Simulation summary

- interface between Au (111) and Na2O (111) (antifluorite type): r2SCAN+rVV10 with HSE06 band edges electron barrier 2.58 eV
- P63/mmc Co (0001) contact on P63mc CdS (0001)B, coincidence cell 2: r2SCAN+rVV10 with HSE06 band edges (remark: this method failed a lab check: a barrier's change between two metals on one substrate) electron barrier 0.235 eV, hole barrier 1.96 eV